DFT results

[HSE06 ΔSCF on r2SCAN+rVV10 geometries] chlorinated rutile TiO2(110), with 2.6 terminal Cl and 2.6 bridging Cl per nm², surface Ti atom (bonded to 5 O, and to S of the adsorbate; 2.6 Å below the adsorbate-free surface's top heavy atom) beside intact adsorbed EtSH, coverage 0.87 per nm² (remark: its lab check passed, but had no case like this; its calibration, in a metal, may not carry over; less sure, as electrons probably drifted into a level that the hole pulls down; less sure for a transition metal in a compound): Ti 2p3/2 core-level binding energy (CLBE, from the surface's pre-adsorption vacuum level, aligned to one measured peak) = 464.52 eV